Computed values

(100)-oriented epsilon-Ag3Sn surface, top layer Ag3Sn, then Ag3Sn; r²SCAN; work function 4.5 eV
(010)-oriented Ti4GeSi7 surface [P-1, No. 2], top layer GeSi3, then 4 Ti; r²SCAN; work function 4.2 eV
(001)-oriented AgZn2GaSe4 surface [Pm, No. 6], top layer AgSe, then GaSe; r²SCAN; work function 4.9 eV
(0001)-oriented Zr6TiBi2 surface [P-62m, No. 189], top layer Zr3Ti, then Zr3Bi2; r²SCAN; work function 3.2 eV
Sr3In4Pb [Cmcm], (100) surface, ending in Sr3In4Pb over Sr3In4Pb; r²SCAN; work function 3.5 eV
(010)-oriented CuNiS2 surface [Cmc21, No. 36], top layer S, then Ni; r²SCAN; work function 6.1 eV
(103)-oriented ThCr2Si2-type HoIr2Si2 surface, top layer Ir, then Si; r²SCAN; work function 4.4 eV
(100)-oriented Ca5Ga2Sb6 surface [Pbam, No. 55], top layer Ca (out of CaGa), then Ga (out of CaGa) and Sb; r2SCAN+rVV10; work function 2.4 eV
(001)-oriented Ca5InAl2 surface [I4/mcm, No. 140], top layer 2 Ca, then CaAl2; r²SCAN; work function 2.7 eV
(10-11)-oriented TaWIr6 surface [P-6m2, No. 187], top layer TaIr, then 2 Ir; r²SCAN; work function 4.5 eV
(10-11)-oriented GdTi6Sn4 surface [R-3m, No. 166], top layer TiSn, then Sn; r²SCAN; work function 4.2 eV
(111)-oriented L21 Ru2TiSi surface, top layer Ti, then Ru; r²SCAN; work function 3.3 eV